Simulation summary

| Compound | Symmetry | System | Functional | Remark | Result |
|---|---|---|---|---|---|
| 4H-silicon carbide | P63mc | F_C-C_Si, 4H polytype, charge +3, Cs symmetry, local vibrational mode: the highest of 2 | r2SCAN | - | proportion of the vibrational mode's kinetic energy localised on the carbon of the defect 0.54; kinetic-energy fraction of the mode carried by the higher-contributing of 2 C atoms 1.52 Å from the defect's C 0.15; fraction of the mode's kinetic energy on a C atom 1.52 Å from the defect C (smaller fraction of 2 such atoms) 0.13; modal kinetic energy fraction (one C at 1.53 Å from the defect C) 0.06; polar angle θ of the displacement relative to c (defect C) 87 ° |
| wurtzite AlN with Zn on 16.7% of the cation sites and Ti on 16.7% of the cation sites | - | stress-free, one quasi-random Al32Zn8Ti8N48 cell | r2SCAN | the same calculation in r2SCAN+rVV10 missed its lab check | k_t² 6.7 % |
| the reaction NH3* → NH2* + H* on Mo(110) precovered with 4.5 N(CH3)2 per nm² | - | 1.12 nm² cell | harmonic transition-state theory on RPBE//rev-vdW-DF2 | the layer rearranges into a higher form than its reference, and a lower one may exist; the barrier may be too high, as the path starts above the reactants' lowest state; the reactant is unbound in this method, so this means little | log10 of the forward rate constant in s⁻¹ at 200 °C 4.2; log10 of the forward rate constant in s⁻¹ at 300 °C 5.6; log10 of the forward rate constant in s⁻¹ at 400 °C 6.5 |
| a free-standing (001) film of 6 cation layers cut from non-polar orthorhombic (Pbcn) HfO2 | - | indexed on a 4.9 × 5.7 × 5.2 Å cell, bare | r2SCAN+rVV10 | not checked against measurements | mean cation–anion bond length in cation layer 1 (numbered from the surface, average of the two faces) 2.019 Å; mean cation–anion bond length in cation layer 2 (numbered from the surface, average of the two faces) 2.076 Å; mean cation–anion bond length in cation layer 3 (numbered from the surface, average of the two faces) 2.082 Å |
| copper | Fm-3m | H atoms randomly occupying interstitial sites, c = 5.8/100 per lattice site | PBEsol | - | smallest nearest-neighbour separation between hydrogen atoms 2.57 Å; minimum H–Cu nearest-neighbor distance 1.78 Å; smallest nearest-neighbour separation between copper atoms 2.47 Å |
| ruthenium | P63/mmc | atomic F_ads on the (0001) face, (01-19) vicinal, no reconstruction, terraces averaging 10.5 Å in width separated by alternating A- and B-type steps, coverage of one F per 8.1 Å of step, F adsorbed at the close-packed A-step with a square microfacet, binding to 2 Ru in the edge row | PBEsol | converged only to about 0.04 eV | work function change relative to the clean surface 0.17 eV |
| amorphous In-Ga-Zn oxide (In:Ga:Zn = 1:2:1) | - | In atom (bonded to 5 O at 2.05 to 2.21 Å), defect-free, quenched sample 4 | r2SCAN with semicore states | such values missed their lab check, which had only other elements; a learned potential made the glass | C_Q(¹¹⁵In) 349 MHz |
| amorphous InGaZnO4 | - | O atom (bonded to 1 In, 1 Ga and 1 Zn; 3.47 Å from the defect) at interstitial H (charge -1; as a hydroxyl; nearest metals Zn at 2.4 Å, Zn at 2.6 Å, In at 2.8 Å, In at 2.8 Å and In at 2.9 Å) | r2SCAN | not checked against measurements; a learned potential made the glass; it may ionize in a larger cell; metals trap two of the electrons, and in HSE06 such forms are almost never as stable as charge +1; without the cell's charged background, about 0.2 eV higher per unit of positive charge; with the core hole its sign may differ | initial-state chemical shift of the O 1s binding energy from its mean in the defect-free film -0.32 eV; O 1s binding energy shift in the initial-state approximation, relative to the same atom without the defect 0.02 eV |
| otherwise clean Si0.25Ge0.75(001)-2×1, strained to the lattice of Si (−3.0%) | - | reaction H* + H* → H2(g) (recombinative desorption) at the two atoms of one dimer (Si-H and Si-H), 2.36 nm² cell | transition-state theory on r2SCAN+rVV10 | this method missed its lab check on barriers; one random arrangement of the alloy | log10 of the rate constant in s⁻¹ at 300 °C -7.5; log10 of the rate constant in s⁻¹ at 400 °C -4.4; log10 of the rate constant in s⁻¹ at 500 °C -2.1 |
| α-cristobalite SiO2(101) with 4.9 single silanols per nm² | - | band of the O-H stretch of OH bonded to Si (one mode per cell) at the reacting site after the step O-SiH2I* + H2O → O-SiH2(OH)* + HI (earlier: SiH2I2 binds at O-H and loses I as HI), 1.6 nm² cell | r2SCAN+rVV10 | the product may have lower forms | average length of the stretching bonds 0.965 Å; bond-projected interatomic force constant in Cartesian coordinates 48.8 eV/Å² |
| Si-centred dangling bond with mixed Si₂Ge back-bonding in HfO2/SiO2/Si0.75Ge0.25(001) strained to Si | - | distance into Si0.75Ge0.25 from interface 1: 0.5 Å (upper (001) face of Si0.75Ge0.25, SiO2 overlayer) | TASK | one site in one model; shallow levels aren't counted | lowest-energy charge state with the Fermi level at the Si0.75Ge0.25 valence band edge 0.00 e; equilibrium charge state with E_F at the conduction band edge of Si0.75Ge0.25 -1 e |
| an isolated pair of neutral Cr and Xe atoms | - | lowest electronic state found, head-on collision, by centre-of-mass energy | scalar-relativistic CCSD(T) | not checked against measurements | minimum interatomic separation R_min in a collision at 1 eV 2.370 Å; minimum interatomic separation R_min in a collision at 3 eV 2.088 Å; minimum interatomic separation R_min in a collision at 30 eV 1.458 Å; minimum interatomic separation R_min in a collision at 100 eV 1.143 Å; minimum interatomic separation R_min in a collision at 300 eV 0.876 Å; minimum interatomic separation R_min in a collision at 1000 eV 0.619 Å |
| clean NiAl(110) slab | - | surface Al atom (bonded to 6 Ni and 4 Al, and to As of the adsorbate; level with the adsorbate-free surface's top heavy atom; one of 2 alike) beside reacted AsH3 (split into AsH (on Al and Ni) and 2 × H (on Ni)), surface concentration Γ = 1.08 nm⁻² | PBEsol ΔSCF on r2SCAN+rVV10 geometries | its lab check passed, but had no case like this; other products may be lower | Al 2p3/2 binding energy shift relative to the substrate peak 0.28 eV |
| adatom of S on the S face on free-standing monolayer WSSe (Janus 2H) | - | - | HSE06 | depends on the cell's size; such values missed their lab check | (0/1+) level relative to the valence band maximum -0.26 eV; (0/1+) level's depth below the conduction band minimum 2.50 eV; vacuum-referenced (+1/0) charge transition level -6.08 eV |
| a-Si3N4 surface bearing 4.3 NH2 groups and 4.3 NH groups per nm² | - | MoO2Cl2 adsorbed on a full inhibitor layer of methanesulfonic acid (bound by MeSO3H + NH2* → CH3SO3* + NH3; 3.4 per nm²), less one molecule per cell,, 1.16 nm² supercell, gas pressure 10 Pa | transition-state theory on optB88-vdW//r2SCAN+rVV10 | not checked against measurements; one patch of a glass that a learned potential made; the slab has a lower form; with estimated vibrations | log10 of the equilibrium site occupancy (fraction of sites) by the intact molecule at 400 °C, neglecting reactions -5.5 |
| baddeleyite (zirconium dioxide) | - | point defect V_O, at the O site with 3 Zr neighbors (average distance 2.09 Å), spin moment 1 μB in the +1 charge state and 0 μB in the 0 charge state, with the 0 charge state in a metastable structure | HISS | the host also self-traps holes; such values missed their lab check | free-to-bound emission linewidth at 0 K (hole capture in charge state 0) 0.52 eV |
| gas-phase dissociative ionization e⁻ + MoCl(NCMe)2 → Mo(NCMe)2⁺ + Cl + 2 e⁻ | - | NCMe: acetonitrile | B2GP-PLYP-D3(BJ)//ωB97X-D3(BJ) | not checked against measurements | thermodynamic energy threshold E_thr at 0 K 8.28 eV |
| second transition state in the aqueous cleavage of the Ge-Ge bond of Ge(GeH3)(OH)2-GeH3 (a cluster model of germanium) by H2F3⁻ | - | 3 further explicit waters, etchant at 1 mol/L, associative path; at this point: Ge-Ge breaks | B3LYP-D4/C-PCM | - | Ge–Ge distance to the leaving group 3.556 Å; magnitude of the imaginary wavenumber 58 1/cm |
| second intermediate in the aqueous cleavage of the Ge-H bond of GeH(SiH3)(OH)-H (a cluster model of SiGe) by F⁻ | - | 3 further explicit waters, etchant at 1 mol/L, associative path; at this point: with the bond broken and a new group on the center | B3LYP-D4/C-PCM | - | d(Ge–H) for the bond to the leaving group 3.493 Å; interatomic distance between Ge and F in the new bond 1.831 Å; angle subtended at the central atom by the added group and the leaving group 101 ° |
| Al0.75Sc0.25N in the flat-layer P6_3/mmc-type hexagonal structure (planarity imposed), cation sites 6.25% occupied by Hf and 2.08% vacant for charge neutrality | - | zero external stress, random alloy modelled by one Al32Sc12Hf3N48 SQS | r2SCAN+rVV10 | - | ECN(Al) 4.5; average bond distance of Al to its bonded neighbors 1.965 Å; ECN(Sc) 4.8; average bond distance of Sc to its bonded neighbors 2.108 Å; ECN(Hf) 4.8; average bond distance of Hf to its bonded neighbors 2.084 Å |
| a-GaZnO (Ga:Zn = 1:2) | - | Ga atom (bonded to 5 O; 3.94 Å from the defect) at an O vacancy (charge +2; the missing O was bonded to 4 Zn; nearest metals Zn at 2.2 Å, Zn at 2.6 Å, Zn at 3.0 Å, Ga at 3.1 Å and Zn at 3.2 Å) | HSE06 on r2SCAN geometries | such values missed their lab check; a learned potential made the glass | ⁷¹Ga QCC (C_Q) -14.0 MHz |
| Pca2_1 Hf0.5Zr0.5O2:(Al,Si) with 12.5% Al and 6.25% Si on the cation sublattice and 3.12% charge-compensating V_O on the O sublattice | - | zero stress, single Hf13Zr13Al4Si2O62 SQS, single domain, axis 1 ∥ long axis, axis 3 ∥ P (fluorite reference) | PBEsol | not checked against measurements | e31 -2.71 C/m2; e32 -1.64 C/m2; e15 -0.18 C/m2; e24 0.78 C/m2 |
| aqueous C9H7NO | - | singlet, protonated at phenolic O; ligand, in any protonation state: 8-hydroxyquinolinate | B3LYP-D4/C-PCM with no outer waters | - | length of the O–H bond to the most positive H atom 0.980 Å; zero-point vibrational energy 367.7 kJ/mol |
| the gas-phase dissociative ionization e⁻ + TiCl2(OH) → TiCl(OH)⁺ + Cl + 2 e⁻ | - | - | ωB97M-V//ωB97X-D3(BJ) | not checked against measurements | thermodynamic energy threshold E_thr at 0 K 12.06 eV |